Computed values

compound; space group; system; method; remark; result
GaCu2BSe4; I-4; (100) facet, t_film = 10.8 Å; HSE03; -; calculated smallest direct gap 0.876 eV
AlGaN2; P3m1; (11-20) surface, 6.3 Å film; GGA-PBE; doubtful: it includes the strain energy of another functional's geometry; surface energy 1.99 J/m2